Compound, Symmetry, System, Theory, Remark, Result
rock-salt scandium mononitride, -, "sulfur substitutional on nitrogen (S_N), at the defect's most favorable μ limit", r2SCAN with HSE06 band edges, further charges may be stable, formation energy with Fermi level at valence band top (charge +1) 0.06 eV; formation energy with Fermi level at valence band top (charge 0) 0.97 eV
B-niobium(V) oxide, "C2/c, No. 15", "phosphorus substitutional on niobium (P_Nb), at the defect's most favorable μ limit", r2SCAN with HSE06 band edges, -, formation energy with Fermi level at valence band top (charge +4) -2.41 eV; formation energy with Fermi level at valence band top (charge +3) -0.64 eV; formation energy with Fermi level at valence band top (charge +2) 0.01 eV; formation energy with Fermi level at valence band top (charge 0) 2.96 eV; formation energy with Fermi level at valence band top (charge -1) 7.10 eV; formation energy with Fermi level at valence band top (charge -2) 10.63 eV
NaLi₃SiO₄, "I4₁/a, No. 88", "silicon antisite on the lithium site (Si_Li), 16f site at (0.03, 0.09, 0.56), most favorable growth conditions for the defect", r2SCAN with HSE06 band edges, further charges may be stable, formation energy with Fermi level at valence band top (charge +1) -0.46 eV
La2AgP2O, C2/m, "Cl on O's site, in the growth that favours it most", r2SCAN with HSE06 band edges, further charges may be stable, formation energy with Fermi level at valence band top (charge +1) 1.44 eV
Lu₂WO₆, "P2/c, No. 13", "tungsten antisite on the lutetium site (W_Lu), Wyckoff site 4g, x = 0.3, y = 0.32, z = 0.92, growth conditions minimizing the defect's E_form", r2SCAN with HSE06 band edges, further charges may be stable, formation energy with Fermi level at valence band top (charge +3) -9.17 eV; formation energy with Fermi level at valence band top (charge +2) -5.83 eV; formation energy with Fermi level at valence band top (charge +1) -2.40 eV; formation energy with Fermi level at valence band top (charge 0) 1.65 eV
RbTiO(PO4), Pna21, "Gd on Rb's site, site 4a at 0.12 0.78 0.25, in the growth that favours it most", r2SCAN with HSE06 band edges, further charges may be stable, formation energy with Fermi level at valence band top (charge +2) -5.78 eV
fergusonite LaNbO4, C2/c, "Nb on La's site, in the growth that favours it most", r2SCAN with HSE06 band edges, -, formation energy with Fermi level at valence band top (charge +3) -4.92 eV; formation energy with Fermi level at valence band top (charge +2) -5.25 eV; formation energy with Fermi level at valence band top (charge +1) -1.85 eV; formation energy with Fermi level at valence band top (charge 0) 2.10 eV; formation energy with Fermi level at valence band top (charge -1) 6.66 eV
BiF5, I4/m, "W on Bi's site, in equilibrium with the phases into which the crystal would decompose", r2SCAN+rVV10 with HSE06 band edges, further charges may be stable, formation energy with Fermi level at valence band top (charge +1) -1.39 eV
hexagonal delafossite copper scandium oxide, -, "Sm substitutional on Cu, in the growth that favours it most", r2SCAN with HSE06 band edges, -, formation energy with Fermi level at valence band top (charge +2) 0.69 eV
tetragonal bismuth chloride oxide, -, "carbon substitutional on oxygen (C_O), at the defect's most favorable μ limit", r2SCAN+rVV10 with HSE06 band edges, further charges may be stable, formation energy with Fermi level at valence band top (charge +2) 0.08 eV
gamma-BiBO, -, "germanium substitutional on boron (Ge_B), 4e (0.32, 0.66, 0.79), under optimal growth conditions for forming this defect", r2SCAN with HSE06 band edges, -, formation energy with Fermi level at valence band top (charge +1) -1.23 eV
Ba3ZnNb2O9, P-3m1, "La on Ba's site, site 1a at 0 0 0, in the growth that favours it most", r2SCAN with HSE06 band edges, further charges may be stable, formation energy with Fermi level at valence band top (charge +1) -2.93 eV
MgHf₂O₅, "Cmcm, No. 63", "native oxygen interstitial (Oᵢ), at the defect's most favorable μ limit", r2SCAN with HSE06 band edges, -, formation energy with Fermi level at valence band top (charge +2) 0.36 eV; formation energy with Fermi level at valence band top (charge +1) 0.81 eV
rhombohedral BTO, -, "copper interstitial defect (Cuᵢ), at the defect's most favorable μ limit", r2SCAN with HSE06 band edges, further charges may be stable, formation energy with Fermi level at valence band top (charge +3) -2.65 eV; formation energy with Fermi level at valence band top (charge +2) -1.19 eV; formation energy with Fermi level at valence band top (charge +1) 1.44 eV
β-silver aluminum oxide, -, "titanium substitutional on aluminum (Ti_Al), atomic chemical potentials pinned by the products of host decomposition", r2SCAN with HSE06 band edges, further charges may be stable, formation energy with Fermi level at valence band top (charge +1) -0.96 eV; formation energy with Fermi level at valence band top (charge 0) 1.36 eV
Ba₃(BO₃)P, "P6₃/mmc, No. 194", "gadolinium substitutional on barium (Gd_Ba), Wyckoff site 2b, x = 0, y = 0, z = 0.25, growth conditions minimizing the defect formation energy", r2SCAN with HSE06 band edges, further charges may be stable, formation energy with Fermi level at valence band top (charge +1) -0.45 eV; formation energy with Fermi level at valence band top (charge 0) 1.77 eV
BaNb₂O₆ (barium metaniobate), "Pbam, No. 55", "fluorine substitutional on oxygen (F_O), Wyckoff site 4g, x = 0.09, y = 0.35, z = 0, growth conditions minimizing the defect's E_form", r2SCAN with HSE06 band edges, further charges may be stable, formation energy with Fermi level at valence band top (charge +1) -3.30 eV
Te₂SO₇, "Pmn2₁, No. 31", "carbon substitutional on oxygen (C_O), Wyckoff site 4b, x = 0.24, y = 0.91, z = 0.87, growth conditions minimizing the defect formation energy", r2SCAN+rVV10 with HSE06 band edges, further charges may be stable, formation energy with Fermi level at valence band top (charge +4) -2.98 eV; formation energy with Fermi level at valence band top (charge +3) -1.05 eV; formation energy with Fermi level at valence band top (charge +2) 0.20 eV
ordered In₁.₅Al₀.₅O₃, "R3̄, No. 148", "aluminum antisite on the indium site (Al_In), at the defect's most favorable μ limit", r2SCAN with HSE06 band edges, -, formation energy with Fermi level at valence band top (charge +1) 0.22 eV; formation energy with Fermi level at valence band top (charge 0) 0.97 eV
TiSn₂O₄, "P4₂/mbc, No. 135", "niobium substitutional on titanium (Nb_Ti), at the defect's most favorable μ limit", r2SCAN with HSE06 band edges, -, formation energy with Fermi level at valence band top (charge +1) -0.80 eV; formation energy with Fermi level at valence band top (charge 0) 0.70 eV; formation energy with Fermi level at valence band top (charge -1) 2.42 eV
V2O3(SeO4)2, C2/c, "O vacancy, site 8f at 0.15 0.12 0.91, in equilibrium with the phases into which the crystal would decompose", r2SCAN with HSE06 band edges, further charges may be stable, formation energy with Fermi level at valence band top (charge +1) -0.73 eV
CaBi2O4, C2/c, "Pb on Bi's site, site 8f at 0.08 0.26 0.99, in the growth that favours it most", r2SCAN with HSE06 band edges, -, formation energy with Fermi level at valence band top (charge +1) 0.23 eV
TiO2(B), C2/m, "Al on Ti's site, site 4i at 0.19 0 0.78, in the growth that favours it most", r2SCAN with HSE06 band edges, further charges may be stable, formation energy with Fermi level at valence band top (charge 0) 1.85 eV
Sr₂NF (strontium nitride fluoride), "Fd3̄m, No. 227", "vacancy on the fluorine sublattice (V_F), at the defect's most favorable μ limit", r2SCAN with HSE06 band edges, -, formation energy with Fermi level at valence band top (charge +1) -0.77 eV; formation energy with Fermi level at valence band top (charge 0) 0.22 eV
Al2MoO6, P42/mnm, "Si on Al's site, in the growth that favours it most", r2SCAN with HSE06 band edges, further charges may be stable, formation energy with Fermi level at valence band top (charge 0) 0.04 eV
HfO₂ (hafnia), "Pca2₁, No. 29", "cobalt substitutional on hafnium (Co_Hf), at the defect's most favorable μ limit", r2SCAN with HSE06 band edges, -, formation energy with Fermi level at valence band top (charge -3) 11.58 eV
double perovskite Ba₂InSbO₆, -, "magnesium substitutional on indium (Mg_In), at the defect's most favorable μ limit", r2SCAN with HSE06 band edges, -, formation energy with Fermi level at valence band top (charge 0) 1.07 eV; formation energy with Fermi level at valence band top (charge -1) 1.81 eV
Mg₅CdO₆, "C2/m, No. 12", "cobalt substitutional on magnesium (Co_Mg), Wyckoff site 2a, (x, y, z) = (0, 0, 0), atomic chemical potentials minimizing the defect formation energy", r2SCAN with HSE06 band edges, -, formation energy with Fermi level at valence band top (charge 0) 0.23 eV
LiSi₂N₃, "Cmc2₁, No. 36", "praseodymium substitutional on lithium (Pr_Li), at the defect's most favorable μ limit", r2SCAN with HSE06 band edges, -, formation energy with Fermi level at valence band top (charge -3) 23.09 eV
Sc₂S₃ (scandium sesquisulfide), "C2/m, No. 12", "manganese substitutional on scandium (Mn_Sc), Wyckoff site 2a, (x, y, z) = (0, 0, 0), atomic chemical potentials minimizing the defect formation energy", r2SCAN with HSE06 band edges, -, formation energy with Fermi level at valence band top (charge +1) 0.00 eV; formation energy with Fermi level at valence band top (charge 0) 0.27 eV
BiSc(BO₃)₂, "R3̄, No. 148", "lead substitutional on bismuth (Pb_Bi), at the defect's most favorable μ limit", r2SCAN with HSE06 band edges, -, formation energy with Fermi level at valence band top (charge +1) -0.36 eV
Sr₅Ti₂N₆, "C2/c, No. 15", "vacancy on the strontium sublattice (V_Sr), 8f site at (0.04, 0.24, 0.0), most favorable growth conditions for the defect", r2SCAN with HSE06 band edges, -, formation energy with Fermi level at valence band top (charge +1) 2.99 eV; formation energy with Fermi level at valence band top (charge -2) 5.90 eV